Simulation summary

Formula & Symmetry & System & Method & Remark & Result \\
\hline
NiNb$_2$ & I4/mcm, tetragonal & (100) biaxial strain, ε$_∥$ = +2.4%, ε$_⊥$ = 0 & HSE06 & - & near-Fermi-level density of states (DOS, window half-width ≈ 0.2 eV) 0.865 states/eV per atom; strain energy E$_s$ 23.99 meV atom⁻¹; average in-plane stress (σ$_{xx}$ + σ$_{yy}$)/2 (tensile > 0) 9.844 GPa \\
Ni2AuSn2 & P3m1 & at 3 GPa & PBEsol & - & near-Fermi-level density of states (DOS, window half-width ≈ 0.2 eV) 0.397 states/eV per atom \\
MoTi2Al & Fm-3m & - & PBEsol & - & near-Fermi-level density of states (DOS, window half-width ≈ 0.2 eV) 0.716 states/eV per atom; ⟨v$_F$⟩ 3.122 10⁵ m/s \\
AlLa$_2$Ge & Amm2, orthorhombic & - & r2SCAN & - & near-Fermi-level density of states (DOS, window half-width ≈ 0.2 eV) 0.881 states/eV per atom; ⟨v$_F$⟩ 2.528 10⁵ m/s \\
1T-NbSe$_2$ & - & uniaxial strain ε = +0.75% along [1$\bar{1}$00] & HSE06+D3(BJ) & - & near-Fermi-level density of states (DOS, window half-width ≈ 0.2 eV) 0.426 states/eV per atom; ⟨v$_F$⟩ 6.315 10⁵ m/s; strain energy E$_s$ 0.614 meV atom⁻¹; stress along the uniaxial loading direction (positive for tension) 1.176 GPa \\
SnGe$_4$C & I$\bar{4}$m2, tetragonal & biaxial ε$_∥$ = -0.75%, (001) plane & MS2 & doubtful: the average over energy may be far from the value at the Fermi level itself, and can even change the other way & near-Fermi-level density of states (DOS, window half-width ≈ 0.2 eV) 0.186 states/eV per atom \\
AlPdCaSi$_2$ & I$\bar{4}$m2, tetragonal & biaxial ε$_∥$ = +2.4%, (100) plane & r2SCAN+SOC & - & near-Fermi-level density of states (DOS, window half-width ≈ 0.2 eV) 0.206 states/eV per atom; strain energy E$_s$ 12.57 meV atom⁻¹; average in-plane stress (σ$_{xx}$ + σ$_{yy}$)/2 (tensile > 0) 4.620 GPa \\
NaBVO$_4$ & I$\bar{4}$, tetragonal & - & PBEsol+SOC & - & near-Fermi-level density of states (DOS, window half-width ≈ 0.2 eV) 0.390 states/eV per atom; largest on-site spin moment 0.929 μB; largest absolute orbital contribution to an atom's magnetic moment 0.031 μB \\
Zr$_2$Si$_3$C$_5$ & I$\bar{4}$m2, tetragonal & - & BEEF-vdW & - & near-Fermi-level density of states (DOS, window half-width ≈ 0.2 eV) 0.099 states/eV per atom \\
SbTeO & I4/mmm & - & LDA & - & near-Fermi-level density of states (DOS, window half-width ≈ 0.2 eV) 0.219 states/eV per atom \\
AuMoZr$_2$ & Fm$\bar{3}$m, cubic & (001) biaxial strain, ε$_∥$ = +3%, ε$_⊥$ = 0 & MS-PBEl & - & near-Fermi-level density of states (DOS, window half-width ≈ 0.2 eV) 0.830 states/eV per atom; ⟨v$_F$⟩ 3.883 10⁵ m/s; strain energy E$_s$ 32.55 meV atom⁻¹; average in-plane stress (σ$_{xx}$ + σ$_{yy}$)/2 (tensile > 0) 8.837 GPa \\
Ag$_4$CaP$_2$ & Cmmm, orthorhombic & biaxial ε$_∥$ = -0.8%, (001) plane & MS-B86bl & - & near-Fermi-level density of states (DOS, window half-width ≈ 0.2 eV) 0.246 states/eV per atom \\
Ti2NbB2 & P4/mbm & - & r2SCAN+SOC & - & near-Fermi-level density of states (DOS, window half-width ≈ 0.2 eV) 0.775 states/eV per atom \\
IrBaF$_6$ & R$\bar{3}$m, rhombohedral & biaxial ε$_∥$ = +1.5%, (11$\bar{2}$0) plane & PBEsol & - & near-Fermi-level density of states (DOS, window half-width ≈ 0.2 eV) 0.936 states/eV per atom; spin polarization around the Fermi energy -98.07 %; largest on-site spin moment 0.550 μB; strain energy E$_s$ 1.742 meV atom⁻¹; average in-plane stress (σ$_{xx}$ + σ$_{yy}$)/2 (tensile > 0) 1.172 GPa \\
AuSrGe$_3$ & I4mm, tetragonal & at the lattice parameters of SrAuSn$_3$ & HSE06 & - & near-Fermi-level density of states (DOS, window half-width ≈ 0.2 eV) 0.353 states/eV per atom \\
VP$_2$ & C2/m, monoclinic & - & HSE06 & - & near-Fermi-level density of states (DOS, window half-width ≈ 0.2 eV) 0.057 states/eV per atom \\
Co$_2$CaSiSb & I4mm, tetragonal & - & optB88-vdW & - & near-Fermi-level density of states (DOS, window half-width ≈ 0.2 eV) 0.634 states/eV per atom \\
TiNbVW & F-43m & at 6 GPa & HSEsol+SOC & - & near-Fermi-level density of states (DOS, window half-width ≈ 0.2 eV) 1.210 states/eV per atom; ⟨v$_F$⟩ 4.829 10⁵ m/s \\
MoRe$_2$TaP$_4$ & P3m1, trigonal & - & SCAN & - & near-Fermi-level density of states (DOS, window half-width ≈ 0.2 eV) 0.506 states/eV per atom \\
HfSb$_2$ & I4/mcm, tetragonal & - & MS-B86bl & - & near-Fermi-level density of states (DOS, window half-width ≈ 0.2 eV) 0.244 states/eV per atom \\
Ga$_2$In$_2$NAs$_3$ & P3m1, trigonal & - & LDA & - & near-Fermi-level density of states (DOS, window half-width ≈ 0.2 eV) 0.164 states/eV per atom \\
ZnTi$_4$ & I4/mmm, tetragonal & - & r2SCAN & - & near-Fermi-level density of states (DOS, window half-width ≈ 0.2 eV) 1.204 states/eV per atom \\
Al$_2$Y & P6/mmm, hexagonal & (0001) biaxial strain, ε$_∥$ = +2%, ε$_⊥$ = 0 & PBEsol & - & near-Fermi-level density of states (DOS, window half-width ≈ 0.2 eV) 0.418 states/eV per atom; ⟨v$_F$⟩ 5.670 10⁵ m/s; average in-plane stress (σ$_{xx}$ + σ$_{yy}$)/2 (tensile > 0) 3.866 GPa \\
C15 Co$_2$Nb & Fd$\bar{3}$m, cubic & uniaxial strain ε = +1% along [111] & LDA & - & near-Fermi-level density of states (DOS, window half-width ≈ 0.2 eV) 1.533 states/eV per atom; strain energy E$_s$ 1.395 meV atom⁻¹; stress along the uniaxial loading direction (positive for tension) 3.700 GPa \\